{"compound": "w-InN", "system": "Mn_In, x_Mn = 12.5%", "method": "HSEsol", "net magnetic moment of the simulation cell (spin only) [μB]": 4}
{"compound": "orthorhombic NbVO5", "space_group": "Pnma", "system": "Cd_V, 1 out of 4", "method": "r²SCAN+D3(BJ)-ATM", "net magnetic moment of the simulation cell (spin only) [μB]": 3, "maximum site-projected spin moment [μB]": 1.067}
{"compound": "chalcopyrite ZnSiAs2", "system": "Hf_Zn, x_Hf = 25%", "method": "r²SCAN+rVV10", "remark": "doubtful: the moment doesn't fit the electron count, so bands are partly filled on this k-mesh", "net magnetic moment of the simulation cell (spin only) [μB]": 1.458, "maximum site-projected spin moment [μB]": 0.566}
{"compound": "BaGdO3", "space_group": "R-3c", "system": "neutral Gd vacancy, 30-atom cell", "method": "HISS", "net magnetic moment of the simulation cell (spin only) [μB]": 26, "maximum site-projected spin moment [μB]": 6.815}
{"compound": "wurtzite ZnS", "space_group": "P63mc", "system": "Cr substituting for Zn, 1 in 18", "method": "r²SCAN+rVV10", "net magnetic moment of the simulation cell (spin only) [μB]": 4, "maximum site-projected spin moment [μB]": 3.467}
{"compound": "2H-WTe2", "system": "Sc_W, 1 out of 8", "method": "r²SCAN+rVV10", "remark": "doubtful", "net magnetic moment of the simulation cell (spin only) [μB]": 0.333, "maximum site-projected spin moment [μB]": 0.084}
{"compound": "KLiRhF6", "space_group": "P312", "system": "neutral F interstitial, 27-atom cell", "method": "GGA-PBEsol", "net magnetic moment of the simulation cell (spin only) [μB]": 4, "maximum site-projected spin moment [μB]": 0.739}
{"compound": "triclinic Co2B2O5", "space_group": "P-1", "system": "Cr_Co (site 2 of 2), 1 out of 8", "method": "r²SCAN", "net magnetic moment of the simulation cell (spin only) [μB]": 23}
{"compound": "Na2NiGaF7", "space_group": "Imma", "system": "Pb substituting for Na (site 1 of 2), 1 in 8", "method": "r²SCAN", "remark": "not the ground state", "net magnetic moment of the simulation cell (spin only) [μB]": 7, "maximum site-projected spin moment [μB]": 1.587}
{"compound": "sulphotsumoite (Bi3Te2S)", "system": "vanadium substituting for bismuth (next to 3 S), 1 out of 18", "method": "r²SCAN+rVV10", "remark": "doubtful: the moment doesn't fit the electron count, so bands are partly filled on this k-mesh", "net magnetic moment of the simulation cell (spin only) [μB]": 2.222, "maximum site-projected spin moment [μB]": 1.996}
{"compound": "rhombohedral BaCaBiBr", "space_group": "R-3m", "system": "V_Bi[0], 32-atom simulation cell", "method": "optB86b-vdW", "remark": "doubtful: the moment doesn't fit the electron count, so bands are partly filled on this k-mesh", "net magnetic moment of the simulation cell (spin only) [μB]": 0.885, "maximum site-projected spin moment [μB]": 0.041}
{"compound": "rhombohedral Sn3Si4Ge7", "space_group": "R3", "system": "V_Ge[0] (site 2 of 3), 28-atom simulation cell", "method": "BLYP", "remark": "doubtful: a label or description may not fit the structure that was computed", "net magnetic moment of the simulation cell (spin only) [μB]": 0.475, "maximum site-projected spin moment [μB]": 0.093}